Calculated properties

crystal & space group & system & functional & result \\
\hline
Li4SiGeO6 & Cm & (010) facet, 14.2 Å slab & HSE06@PBE & ionisation energy 7.35 eV \\
Zn2SSe & P-4m2 & neutral zinc-on-sulfur antisite defect, calculated in a cell of 32 atoms & HSE06@PBE & calculated maximum gap around the Fermi energy 1.547 eV; calculated HOMO-LUMO gap 0.632 eV; maximum site-projected spin moment 0.234 μB \\